Relaxed structures from a DFT study of Cl on C's site at the C core of the basal 90° Shockley partial in SiC (P63mc)

They can include metastable forms and reference structures, such as a clean host or a free molecule. Learned potentials proposed many of the starting structures, and made any amorphous part.

The defect in the dipole's cell (C447ClSi448, charge -1), relaxed in r2SCAN:
896
Lattice="19.5527 -20.1928 -1.5565 17.7566 20.1928 1.5522 0 0 12.3107" pbc="T T T"
Si 8.881 -2.335 -0.077
C 17.567 -17.965 -0.02
Si 19.356 -17.339 -0.016
C 19.448 -15.448 -0.015
Si 15.934 -14.792 -0.015
Si 21.236 -14.82 -0.016
C 15.969 -12.903 -0.014
C 21.281 -12.92 -0.016
Si 14.205 -12.27 -0.013
Si 19.51 -12.284 -0.015
Si 24.855 -12.314 -0.019
C 14.206 -10.4 -0.013
C 19.521 -10.395 -0.014
C 24.866 -10.402 -0.015
Si 12.431 -9.784 -0.013
Si 17.743 -9.761 -0.013
Si 23.085 -9.757 -0.014
Si 28.434 -9.769 -0.016
C 12.417 -7.915 -0.017
C 17.725 -7.872 -0.011
C 23.079 -7.846 -0.012
C 28.442 -7.837 -0.01
Si 8.891 -7.336 -0.025
Si 14.174 -7.272 -0.013
Si 19.492 -7.238 -0.012
Si 24.86 -7.201 -0.011
Si 30.233 -7.212 -0.019
C 8.891 -5.487 -0.042
C 14.138 -5.402 -0.012
C 19.444 -5.351 -0.011
C 24.832 -5.289 -0.006
C 30.258 -5.292 -0.023
Si 5.395 -4.837 -0.035
Si 10.645 -4.826 -0.022
Si 15.879 -4.741 -0.011
Si 21.206 -4.706 -0.012
Si 32.076 -4.693 -0.015
Si 26.62 -4.621 0.028
C 10.616 -2.983 -0.021
C 5.46 -2.935 -0.031
C 15.788 -2.855 -0.009
C 21.098 -2.811 -0.015
C 32.156 -2.786 -0.021
Si 3.749 -2.243 -0.009
Si 13.993 -2.24 -0.016
Si 19.276 -2.196 -0.01
Si 24.646 -2.116 0.009
Si 30.369 -2.109 -0.032
C 13.819 -0.36 0.003
C 3.888 -0.337 -0.003
C 19.077 -0.311 -0.007
C 35.987 -0.304 -0.012
C 26.567 -2.686 0.088
Si 27.17 0.539 0.366
Si 9.401 0.152 1.395
Si 25.083 0.536 1.4
C 20.214 -17.978 1.528
Si 22.02 -17.355 1.534
C 22.111 -15.463 1.526
C 16.8 -15.43 1.522
Si 18.578 -14.804 1.522
Si 23.915 -14.848 1.522
C 13.326 -12.88 1.526
C 18.62 -12.91 1.523
C 23.951 -12.939 1.522
Si 16.854 -12.277 1.524
Si 22.177 -12.293 1.523
C 11.551 -10.408 1.527
C 16.86 -10.396 1.525
C 22.191 -10.394 1.525
C 27.54 -10.414 1.523
Si 9.776 -9.8 1.526
Si 15.085 -9.77 1.526
Si 20.409 -9.76 1.525
Si 25.762 -9.758 1.524
C 9.768 -7.939 1.519
C 15.066 -7.891 1.525
C 20.395 -7.862 1.527
C 25.763 -7.835 1.527
Si 11.534 -7.311 1.521
Si 16.826 -7.251 1.527
Si 22.169 -7.225 1.527
Si 27.549 -7.192 1.533
C 11.514 -5.457 1.518
C 6.253 -5.445 1.524
C 16.779 -5.37 1.528
C 22.124 -5.332 1.528
C 27.557 -5.271 1.544
Si 8.057 -4.896 1.507
Si 13.247 -4.774 1.524
Si 18.531 -4.723 1.528
Si 23.895 -4.677 1.531
Si 29.382 -4.659 1.53
C 8.088 -3.059 1.486
C 2.875 -2.861 1.54
C 13.181 -2.894 1.528
C 18.424 -2.832 1.529
C 23.783 -2.783 1.532
C 29.452 -2.761 1.529
Si 6.365 -2.64 1.519
Si 11.403 -2.291 1.516
Si 16.615 -2.213 1.533
Si 21.946 -2.174 1.529
Si 33.106 -2.175 1.523
Cl 6.608 -0.397 1.53
C 11.224 -0.415 1.53
C 1.309 -0.316 1.547
C 16.411 -0.329 1.55
C 21.706 -0.292 1.526
C 33.346 -0.282 1.495
Si 19.906 0.329 1.534
Si 35.142 0.337 1.518
Si 29.919 0.395 1.52
C 8.953 2.083 1.484
C 3.325 2.197 1.544
C 14.389 2.175 1.545
C 19.734 2.222 1.536
C 24.914 2.388 1.548
Si 10.749 2.73 1.522
Si 5.15 2.801 1.539
Si 16.155 2.815 1.539
Si 21.474 2.866 1.536
Si 31.851 2.896 1.539
C 10.688 4.648 1.534
C 5.24 4.694 1.537
C 16.073 4.711 1.538
C 21.402 4.752 1.542
C 31.918 4.781 1.54
Si 7.061 5.291 1.52
Si 12.469 5.302 1.536
Si 17.84 5.353 1.539
Si 23.15 5.407 1.549
Si 28.426 5.462 1.546
C 7.076 7.219 1.531
C 12.444 7.22 1.539
C 17.801 7.251 1.541
C 23.121 7.286 1.547
C 28.427 7.325 1.542
Si 10.654 7.841 1.537
Si 16.013 7.865 1.54
Si 21.344 7.889 1.543
Si 26.652 7.921 1.549
C 10.657 9.765 1.541
C 16.007 9.763 1.542
C 21.33 9.768 1.542
C 26.645 9.781 1.542
Si 14.228 10.397 1.542
Si 19.557 10.395 1.542
Si 24.871 10.391 1.542
C 14.249 12.306 1.544
C 19.568 12.287 1.543
C 24.869 12.26 1.54
Si 16.037 12.926 1.544
Si 21.343 12.895 1.541
C 16.089 14.823 1.546
C 21.376 14.78 1.541
Si 17.883 15.448 1.545
C 17.991 17.347 1.549
Si 16.241 17.993 1.546
Si 27.66 -2.095 1.604
Si 3.098 0.316 1.556
Si 14.571 0.277 1.562
C 30.079 2.288 1.555
Si 26.663 2.994 1.598
C 26.666 4.849 1.571
C 28.151 -0.24 1.734
C 8.793 -0.568 2.899
Si 8.903 -2.335 3.019
Si 24.688 -2.12 3.04
C 30.811 -0.25 3.01
C 24.421 -0.237 2.996
Si 22.565 0.361 3.043
Si 32.551 0.361 3.047
Si 7.971 2.705 3.015
C 7.95 4.634 3.048
C 17.56 -17.963 3.059
Si 19.35 -17.335 3.063
C 19.444 -15.444 3.061
Si 15.944 -14.778 3.062
Si 21.233 -14.816 3.062
C 15.975 -12.895 3.064
C 21.278 -12.917 3.061
Si 14.207 -12.272 3.066
Si 19.508 -12.283 3.063
Si 24.856 -12.312 3.059
C 14.207 -10.402 3.066
C 19.52 -10.394 3.064
C 24.867 -10.4 3.063
Si 12.433 -9.788 3.064
Si 17.741 -9.762 3.065
Si 23.085 -9.756 3.064
Si 28.433 -9.767 3.064
C 12.42 -7.922 3.06
C 17.723 -7.873 3.066
C 23.079 -7.846 3.065
C 28.441 -7.835 3.072
Si 8.894 -7.344 3.062
Si 14.175 -7.276 3.063
Si 19.491 -7.239 3.066
Si 24.86 -7.202 3.066
Si 30.233 -7.211 3.073
C 8.898 -5.496 3.055
C 14.138 -5.404 3.063
C 19.441 -5.352 3.067
C 24.835 -5.292 3.066
C 30.26 -5.293 3.081
Si 5.404 -4.831 3.088
Si 10.651 -4.841 3.059
Si 15.878 -4.741 3.067
Si 21.204 -4.707 3.066
Si 32.082 -4.7 3.071
Si 26.623 -4.624 3.073
C 10.636 -2.99 3.068
C 5.486 -2.922 3.092
C 15.781 -2.852 3.071
C 21.09 -2.816 3.066
C 32.175 -2.805 3.074
C 26.575 -2.691 3.075
Si 3.767 -2.242 3.084
Si 13.982 -2.244 3.076
Si 19.272 -2.198 3.067
Si 30.406 -2.114 3.066
C 13.718 -0.367 3.129
C 3.937 -0.337 3.108
C 19.064 -0.314 3.065
C 35.978 -0.302 3.069
Si 0.473 0.325 3.088
Si 17.259 0.31 3.074
C 11.662 2.11 3.094
C 6.048 2.152 3.077
C 17.081 2.205 3.074
C 22.362 2.248 3.076
C 32.702 2.256 3.071
C 27.525 2.378 3.144
Si 13.453 2.767 3.084
Si 18.831 2.843 3.073
Si 24.074 2.932 3.097
Si 34.474 2.874 3.07
Si 29.273 3.001 3.089
C 13.379 4.675 3.078
C 18.747 4.732 3.077
C 24.034 4.804 3.099
C 29.299 4.853 3.08
Si 9.764 5.267 3.069
Si 15.157 5.328 3.078
Si 20.504 5.375 3.08
Si 25.784 5.448 3.105
Si 31.068 5.44 3.078
C 9.758 7.202 3.076
C 15.124 7.236 3.079
C 20.466 7.265 3.081
C 25.772 7.314 3.091
Si 7.979 7.854 3.073
Si 13.333 7.853 3.079
Si 18.684 7.877 3.08
Si 23.996 7.908 3.085
Si 29.311 7.924 3.081
C 13.332 9.764 3.081
C 18.673 9.766 3.081
C 23.985 9.775 3.081
Si 11.552 10.412 3.08
Si 16.898 10.397 3.08
Si 22.213 10.393 3.081
C 11.567 12.339 3.083
C 16.917 12.298 3.082
C 22.216 12.275 3.081
Si 13.364 12.946 3.082
Si 18.697 12.917 3.082
Si 23.992 12.87 3.079
C 13.407 14.848 3.082
C 18.748 14.81 3.084
Si 20.532 15.429 3.084
Si 15.215 15.464 3.084
C 15.317 17.364 3.084
Si 18.89 17.98 3.091
Si 11.807 0.198 3.165
Si 5.652 0.353 3.351
Si 27.872 0.566 3.438
Si 8.453 0.198 4.425
Si 29.962 0.542 4.468
C 20.21 -17.974 4.598
Si 22.017 -17.348 4.606
C 22.109 -15.456 4.599
C 16.797 -15.432 4.601
Si 18.575 -14.804 4.601
Si 23.912 -14.838 4.6
C 13.323 -12.888 4.605
C 18.62 -12.91 4.602
C 23.949 -12.932 4.597
Si 16.854 -12.276 4.604
Si 22.175 -12.29 4.6
C 11.554 -10.41 4.605
C 16.86 -10.395 4.605
C 22.19 -10.392 4.602
C 27.539 -10.413 4.601
Si 9.777 -9.808 4.605
Si 15.084 -9.769 4.604
Si 20.409 -9.758 4.603
Si 25.762 -9.756 4.602
C 9.772 -7.952 4.598
C 15.065 -7.889 4.604
C 20.396 -7.859 4.604
C 25.762 -7.832 4.606
Si 11.537 -7.324 4.599
Si 16.826 -7.251 4.605
Si 22.172 -7.222 4.604
Si 27.544 -7.183 4.611
C 6.264 -5.457 4.609
C 11.522 -5.472 4.598
C 16.779 -5.37 4.606
C 22.131 -5.326 4.604
C 27.535 -5.247 4.623
Si 8.041 -4.862 4.588
Si 13.257 -4.793 4.608
Si 18.531 -4.724 4.606
Si 23.907 -4.67 4.603
Si 29.337 -4.609 4.606
C 8.082 -3.01 4.564
C 2.879 -2.861 4.619
C 13.201 -2.917 4.618
C 18.424 -2.833 4.606
C 23.818 -2.767 4.594
C 29.334 -2.634 4.601
Si 11.426 -2.372 4.638
Si 6.412 -2.287 4.629
Si 16.621 -2.215 4.609
Si 21.959 -2.172 4.597
Si 33.116 -2.176 4.604
C 1.327 -0.316 4.634
C 16.43 -0.329 4.612
C 21.711 -0.292 4.572
C 33.344 -0.283 4.601
Si 14.611 0.282 4.622
Si 19.91 0.329 4.59
Si 35.137 0.339 4.61
Si 25.123 0.387 4.596
C 8.806 2.088 4.564
C 3.348 2.196 4.633
C 14.41 2.179 4.615
C 19.732 2.222 4.609
C 24.961 2.286 4.629
C 30.136 2.392 4.617
Si 10.697 2.674 4.613
Si 16.169 2.821 4.613
Si 21.469 2.867 4.612
Si 31.885 2.939 4.613
C 10.66 4.618 4.615
C 5.248 4.699 4.621
C 16.079 4.715 4.615
C 21.4 4.754 4.618
C 26.664 4.836 4.647
C 31.937 4.81 4.615
Si 7.069 5.291 4.603
Si 12.457 5.289 4.615
Si 17.844 5.355 4.616
Si 23.144 5.42 4.625
Si 28.426 5.451 4.629
C 7.079 7.22 4.61
C 12.438 7.213 4.617
C 17.803 7.253 4.618
C 23.118 7.294 4.624
C 28.427 7.318 4.623
Si 10.654 7.847 4.615
Si 16.015 7.867 4.617
Si 21.342 7.893 4.621
Si 26.653 7.919 4.627
C 10.658 9.769 4.618
C 16.008 9.765 4.619
C 21.329 9.771 4.62
C 26.646 9.777 4.619
Si 14.229 10.4 4.619
Si 19.558 10.397 4.62
Si 24.871 10.388 4.62
C 14.249 12.31 4.62
C 19.57 12.29 4.621
C 24.87 12.259 4.617
Si 16.037 12.928 4.621
Si 21.346 12.898 4.622
C 16.089 14.824 4.622
C 21.383 14.785 4.624
Si 17.883 15.45 4.624
C 17.99 17.349 4.628
Si 16.238 17.994 4.625
Si 27.381 -2.066 4.67
C 6.603 -0.39 4.713
Si 3.133 0.306 4.676
Si 5.188 2.808 4.652
Si 26.669 2.975 4.672
C 26.898 -0.233 4.796
C 11.047 -0.547 4.867
C 9.488 -0.552 5.709
Si 8.994 -2.38 6.045
C 17.562 -17.963 6.133
Si 19.35 -17.335 6.135
C 19.445 -15.444 6.138
Si 15.934 -14.792 6.14
Si 21.233 -14.815 6.138
C 15.969 -12.903 6.141
C 21.279 -12.915 6.139
Si 14.206 -12.271 6.142
Si 19.508 -12.283 6.14
Si 24.854 -12.308 6.136
C 14.207 -10.401 6.143
C 19.52 -10.393 6.141
C 24.866 -10.398 6.14
Si 12.432 -9.788 6.145
Si 17.742 -9.761 6.142
Si 23.085 -9.755 6.141
Si 28.434 -9.767 6.14
C 12.419 -7.921 6.145
C 17.724 -7.871 6.143
C 23.078 -7.845 6.143
C 28.441 -7.835 6.145
Si 8.891 -7.352 6.134
Si 14.176 -7.277 6.146
Si 19.492 -7.238 6.143
Si 24.859 -7.2 6.145
Si 30.233 -7.211 6.137
C 8.898 -5.51 6.118
C 14.141 -5.406 6.15
C 19.444 -5.351 6.143
C 24.833 -5.288 6.149
C 30.257 -5.292 6.132
Si 5.413 -4.804 6.144
Si 15.883 -4.744 6.148
Si 21.207 -4.706 6.142
Si 32.075 -4.693 6.14
C 5.49 -2.916 6.14
C 21.1 -2.812 6.138
C 32.154 -2.786 6.134
Si 19.28 -2.197 6.141
Si 30.368 -2.109 6.122
C 19.087 -0.311 6.138
C 24.242 -0.262 6.1
C 35.985 -0.303 6.14
C 30.63 -0.217 6.074
Si 17.277 0.312 6.145
Si 22.499 0.351 6.123
Si 32.48 0.372 6.118
C 11.707 2.119 6.146
C 22.352 2.247 6.147
C 32.688 2.257 6.15
Si 7.972 2.718 6.133
Si 13.48 2.789 6.149
C 7.958 4.645 6.145
Si 10.658 -4.888 6.151
Si 26.62 -4.621 6.184
C 10.671 -3.065 6.167
C 15.794 -2.856 6.152
C 26.567 -2.686 6.243
Si 3.786 -2.234 6.164
Si 14.006 -2.249 6.158
Si 24.647 -2.117 6.163
C 13.825 -0.362 6.168
C 4.029 -0.34 6.215
Si 12.019 0.217 6.227
Si 0.465 0.327 6.157
C 6.091 2.148 6.192
C 17.087 2.207 6.15
C 27.514 2.356 6.223
Si 18.836 2.842 6.151
Si 24.068 2.936 6.151
Si 29.265 2.949 6.172
Si 34.468 2.871 6.151
C 13.39 4.689 6.153
C 18.75 4.732 6.155
C 24.031 4.805 6.157
C 29.293 4.822 6.166
Si 9.766 5.277 6.151
Si 15.165 5.336 6.153
Si 20.506 5.375 6.157
Si 25.784 5.446 6.179
Si 31.061 5.428 6.157
C 9.759 7.209 6.153
C 15.128 7.241 6.156
C 20.468 7.265 6.159
C 25.772 7.312 6.168
Si 7.98 7.857 6.152
Si 13.336 7.855 6.154
Si 18.686 7.879 6.158
Si 23.996 7.906 6.163
Si 29.312 7.923 6.159
C 13.334 9.763 6.156
C 18.673 9.767 6.158
C 23.986 9.773 6.159
Si 11.555 10.408 6.158
Si 16.898 10.397 6.158
Si 22.214 10.393 6.159
C 11.573 12.328 6.161
C 16.917 12.298 6.159
C 22.219 12.274 6.159
Si 13.366 12.944 6.162
Si 18.697 12.918 6.16
Si 23.997 12.868 6.159
C 13.412 14.845 6.164
C 18.748 14.81 6.162
Si 20.532 15.432 6.167
Si 15.217 15.463 6.162
C 15.322 17.362 6.163
Si 18.897 17.979 6.171
Si 5.932 0.249 6.301
Si 27.169 0.539 6.522
Si 9.467 0.191 7.48
Si 8.038 -4.874 7.638
C 8.073 -3.034 7.568
C 33.34 -0.282 7.648
Si 25.082 0.536 7.556
C 8.985 2.091 7.617
C 20.206 -17.976 7.674
Si 22.013 -17.35 7.67
C 22.107 -15.457 7.676
C 16.8 -15.431 7.678
Si 18.577 -14.804 7.677
Si 23.91 -14.838 7.669
C 13.326 -12.881 7.682
C 18.621 -12.91 7.679
C 23.948 -12.932 7.675
Si 16.854 -12.277 7.679
Si 22.175 -12.29 7.678
C 11.552 -10.41 7.685
C 16.861 -10.396 7.681
C 22.19 -10.392 7.68
C 27.54 -10.413 7.679
Si 9.776 -9.803 7.685
Si 15.085 -9.771 7.683
Si 20.408 -9.759 7.681
Si 25.762 -9.758 7.68
C 9.77 -7.942 7.679
C 15.068 -7.892 7.683
C 20.394 -7.861 7.682
C 25.763 -7.835 7.683
Si 11.537 -7.32 7.69
Si 16.828 -7.252 7.683
Si 22.169 -7.225 7.682
Si 27.549 -7.192 7.689
C 6.257 -5.455 7.677
C 11.52 -5.467 7.697
C 16.783 -5.371 7.684
C 22.125 -5.332 7.683
C 27.557 -5.271 7.7
Si 13.252 -4.78 7.69
Si 18.535 -4.724 7.683
Si 23.896 -4.677 7.686
Si 29.382 -4.659 7.685
C 2.869 -2.872 7.685
C 13.191 -2.896 7.698
C 18.434 -2.834 7.682
C 23.784 -2.783 7.687
C 29.451 -2.761 7.685
Si 6.385 -2.353 7.691
Si 11.421 -2.302 7.699
Si 16.633 -2.214 7.688
Si 21.947 -2.175 7.683
Si 33.104 -2.175 7.676
C 1.305 -0.315 7.687
C 16.457 -0.328 7.684
C 21.708 -0.292 7.68
Si 3.109 0.31 7.695
Si 14.649 0.289 7.701
Si 19.909 0.329 7.687
Si 35.134 0.338 7.667
Si 29.918 0.395 7.676
C 3.331 2.203 7.693
C 14.413 2.185 7.689
C 19.735 2.222 7.691
C 30.078 2.288 7.71
C 24.913 2.388 7.703
Si 5.17 2.81 7.694
Si 10.78 2.751 7.684
Si 16.171 2.825 7.691
Si 21.474 2.866 7.691
Si 31.851 2.896 7.695
C 5.239 4.707 7.689
C 10.695 4.661 7.688
C 16.08 4.718 7.693
C 21.402 4.752 7.697
C 26.666 4.849 7.727
C 31.918 4.781 7.695
Si 7.06 5.3 7.679
Si 12.477 5.312 7.694
Si 17.845 5.357 7.694
Si 23.15 5.406 7.704
Si 28.426 5.461 7.702
C 7.076 7.226 7.689
C 12.447 7.226 7.694
C 17.804 7.254 7.696
C 23.122 7.286 7.702
C 28.428 7.324 7.698
Si 10.656 7.846 7.694
Si 16.016 7.869 7.696
Si 21.345 7.889 7.698
Si 26.653 7.918 7.705
C 10.658 9.768 7.697
C 16.008 9.765 7.697
C 21.331 9.768 7.697
C 26.646 9.777 7.699
Si 14.228 10.398 7.697
Si 19.559 10.397 7.697
Si 24.871 10.386 7.698
C 14.249 12.307 7.7
C 19.572 12.289 7.698
C 24.869 12.252 7.695
Si 16.037 12.926 7.699
Si 21.348 12.901 7.698
C 16.089 14.822 7.7
C 21.388 14.785 7.698
Si 17.882 15.448 7.701
C 17.988 17.345 7.703
Si 16.24 17.993 7.7
Si 27.659 -2.095 7.759
C 11.241 -0.418 7.761
Si 26.662 2.994 7.754
C 6.762 -0.519 7.901
C 28.151 -0.24 7.89
C 8.312 -0.536 8.724
Si 8.825 -2.352 9.112
C 17.561 -17.964 9.215
Si 19.35 -17.338 9.215
C 19.444 -15.446 9.217
Si 15.945 -14.779 9.218
Si 21.233 -14.817 9.216
C 15.976 -12.895 9.22
C 21.279 -12.917 9.217
Si 14.207 -12.272 9.222
Si 19.508 -12.284 9.219
Si 24.856 -12.315 9.214
C 14.208 -10.402 9.222
C 19.52 -10.394 9.22
C 24.867 -10.402 9.218
Si 12.434 -9.788 9.224
Si 17.742 -9.763 9.221
Si 23.086 -9.757 9.219
Si 28.433 -9.768 9.22
C 12.422 -7.922 9.224
C 17.724 -7.873 9.222
C 23.079 -7.847 9.221
C 28.441 -7.836 9.228
Si 8.889 -7.331 9.213
Si 14.178 -7.275 9.222
Si 19.492 -7.239 9.221
Si 24.86 -7.202 9.222
Si 30.233 -7.212 9.229
C 8.882 -5.477 9.198
C 14.143 -5.404 9.222
C 19.443 -5.353 9.223
C 24.835 -5.292 9.222
C 30.26 -5.293 9.237
Si 5.404 -4.815 9.218
Si 10.628 -4.815 9.216
Si 15.883 -4.741 9.224
Si 21.205 -4.708 9.222
Si 32.082 -4.701 9.226
Si 26.623 -4.624 9.229
C 5.472 -2.94 9.222
C 10.581 -2.941 9.212
C 15.798 -2.855 9.225
C 21.094 -2.816 9.221
C 32.175 -2.805 9.229
C 26.575 -2.691 9.231
Si 3.766 -2.245 9.217
Si 14.008 -2.234 9.237
Si 19.277 -2.198 9.224
Si 24.687 -2.12 9.196
Si 30.406 -2.114 9.222
C 13.845 -0.351 9.226
C 3.916 -0.344 9.221
C 19.072 -0.314 9.22
C 30.81 -0.251 9.166
C 35.965 -0.302 9.215
C 24.419 -0.237 9.152
Si 0.454 0.325 9.221
Si 5.724 0.256 9.223
Si 17.273 0.311 9.229
Si 22.562 0.361 9.2
Si 32.55 0.361 9.202
C 6.048 2.143 9.208
C 11.71 2.131 9.225
C 17.085 2.206 9.23
C 22.36 2.248 9.232
C 32.701 2.255 9.227
Si 7.957 2.686 9.162
Si 13.477 2.787 9.234
Si 18.833 2.844 9.229
Si 34.474 2.873 9.225
Si 29.274 3.001 9.245
C 7.954 4.625 9.198
C 13.393 4.689 9.231
C 18.749 4.733 9.232
C 29.299 4.852 9.236
Si 9.765 5.263 9.226
Si 15.166 5.336 9.234
Si 20.505 5.375 9.235
Si 31.068 5.439 9.234
C 9.758 7.201 9.231
C 15.128 7.242 9.235
C 20.467 7.265 9.236
C 25.772 7.313 9.247
Si 7.98 7.855 9.229
Si 13.335 7.854 9.236
Si 18.686 7.879 9.235
Si 23.996 7.907 9.242
Si 29.311 7.923 9.238
C 13.332 9.764 9.237
C 18.673 9.767 9.236
C 23.985 9.773 9.237
Si 11.553 10.412 9.237
Si 16.898 10.397 9.236
Si 22.213 10.393 9.236
C 11.566 12.339 9.239
C 16.916 12.297 9.237
C 22.217 12.273 9.236
Si 13.363 12.946 9.237
Si 18.697 12.916 9.237
Si 23.993 12.872 9.233
C 13.406 14.848 9.237
C 18.746 14.807 9.238
Si 20.531 15.428 9.236
Si 15.213 15.464 9.238
C 15.314 17.363 9.236
Si 18.893 17.98 9.239
Si 11.992 0.222 9.296
C 27.525 2.378 9.3
Si 24.073 2.931 9.253
C 24.034 4.803 9.254
Si 25.784 5.448 9.261
Si 27.872 0.565 9.594
Si 8.347 0.159 10.629
Si 29.963 0.541 10.624
C 11.511 -5.444 10.748
Si 8.024 -4.846 10.731
C 8.04 -2.991 10.693
Si 6.359 -2.286 10.745
C 6.462 -0.398 10.743
C 21.707 -0.292 10.731
Si 3.07 0.307 10.746
C 8.799 2.045 10.703
Si 5.17 2.82 10.742
C 20.212 -17.979 10.753
Si 22.015 -17.354 10.752
C 22.11 -15.462 10.754
C 16.799 -15.433 10.757
Si 18.577 -14.806 10.757
Si 23.913 -14.846 10.751
C 13.322 -12.887 10.761
C 18.62 -12.911 10.758
C 23.95 -12.938 10.753
Si 16.855 -12.277 10.759
Si 22.177 -12.293 10.756
C 11.551 -10.408 10.761
C 16.861 -10.396 10.76
C 22.191 -10.394 10.758
C 27.539 -10.417 10.756
Si 9.776 -9.8 10.759
Si 15.085 -9.769 10.76
Si 20.41 -9.759 10.758
Si 25.762 -9.759 10.758
C 9.769 -7.939 10.75
C 15.068 -7.889 10.761
C 20.396 -7.86 10.76
C 25.762 -7.834 10.761
Si 11.533 -7.304 10.754
Si 16.827 -7.251 10.761
Si 22.172 -7.223 10.76
Si 27.544 -7.184 10.767
C 6.255 -5.46 10.752
C 16.782 -5.371 10.762
C 22.131 -5.326 10.761
C 27.535 -5.248 10.778
Si 13.252 -4.773 10.757
Si 18.533 -4.724 10.762
Si 23.907 -4.67 10.759
Si 29.337 -4.609 10.762
C 2.867 -2.868 10.762
C 13.183 -2.91 10.757
C 18.43 -2.834 10.763
C 23.817 -2.767 10.751
C 29.335 -2.633 10.757
Si 11.403 -2.257 10.756
Si 16.628 -2.214 10.766
Si 21.958 -2.172 10.754
Si 33.117 -2.176 10.76
Si 27.38 -2.066 10.826
C 11.27 -0.461 10.759
C 1.288 -0.318 10.762
C 16.448 -0.329 10.77
C 33.345 -0.283 10.757
Si 14.634 0.282 10.776
Si 19.905 0.328 10.752
Si 35.138 0.337 10.764
Si 25.122 0.387 10.752
C 3.331 2.196 10.765
C 14.414 2.182 10.772
C 19.729 2.221 10.767
C 24.961 2.286 10.785
C 30.137 2.391 10.773
Si 10.703 2.632 10.752
Si 16.169 2.822 10.771
Si 21.467 2.866 10.769
Si 31.885 2.939 10.769
Si 26.669 2.975 10.828
C 10.657 4.6 10.763
C 5.241 4.705 10.762
C 16.081 4.716 10.771
C 21.399 4.753 10.774
C 26.664 4.835 10.803
C 31.938 4.81 10.771
Si 7.068 5.28 10.753
Si 12.454 5.281 10.769
Si 17.845 5.356 10.772
Si 23.143 5.419 10.781
Si 28.426 5.45 10.785
C 7.079 7.213 10.764
C 12.436 7.21 10.771
C 17.804 7.253 10.774
C 23.118 7.294 10.78
C 28.427 7.317 10.779
Si 10.652 7.842 10.771
Si 16.016 7.868 10.774
Si 21.342 7.892 10.776
Si 26.653 7.919 10.783
C 10.657 9.766 10.774
C 16.008 9.765 10.775
C 21.329 9.77 10.775
C 26.646 9.777 10.776
Si 14.229 10.399 10.775
Si 19.557 10.396 10.775
Si 24.872 10.389 10.775
C 14.248 12.309 10.776
C 19.569 12.287 10.776
C 24.87 12.257 10.771
Si 16.036 12.927 10.776
Si 21.345 12.898 10.774
C 16.087 14.823 10.776
C 21.381 14.779 10.774
Si 17.881 15.448 10.775
C 17.984 17.346 10.776
Si 16.234 17.993 10.775
C 26.897 -0.234 10.952
Si 5.596 0.358 12.094
C 8.756 -0.573 12.201
C 30.633 -0.217 12.231
C 24.241 -0.262 12.256
Si 11.972 0.211 12.273
Si 0.467 0.324 12.31
Si 17.258 0.31 12.315
Si 22.497 0.351 12.28
Si 32.483 0.371 12.275
C 11.693 2.122 12.298
C 6.03 2.155 12.307
C 17.079 2.204 12.313
C 22.352 2.247 12.303
C 32.69 2.256 12.306
Si 7.965 2.672 12.279
Si 13.463 2.779 12.303
Si 18.83 2.84 12.31
Si 24.068 2.936 12.307
Si 29.266 2.949 12.328
Si 34.471 2.87 12.308
C 7.948 4.617 12.295
C 13.387 4.683 12.308
C 18.748 4.731 12.312
C 24.031 4.805 12.312
C 29.293 4.822 12.322
Si 9.762 5.255 12.3
Si 15.161 5.332 12.308
Si 20.504 5.374 12.314
Si 25.784 5.446 12.335
Si 31.061 5.429 12.312
C 9.757 7.196 12.307
C 15.126 7.238 12.311
C 20.467 7.264 12.315
C 25.771 7.313 12.323
Si 7.98 7.851 12.305
Si 13.334 7.85 12.309
Si 18.685 7.877 12.314
Si 23.996 7.907 12.319
Si 29.311 7.925 12.315
C 13.334 9.761 12.312
C 18.673 9.766 12.314
C 23.986 9.775 12.315
Si 11.555 10.406 12.313
Si 16.897 10.396 12.314
Si 22.213 10.392 12.314
C 11.573 12.327 12.316
C 16.915 12.297 12.315
C 22.217 12.273 12.313
Si 13.366 12.943 12.317
Si 18.695 12.916 12.314
Si 23.995 12.868 12.309
C 13.412 14.845 12.319
C 18.743 14.808 12.315
Si 20.527 15.427 12.309
Si 15.217 15.463 12.317
C 15.323 17.362 12.319
Si 18.886 17.977 12.314
C 27.515 2.356 12.379
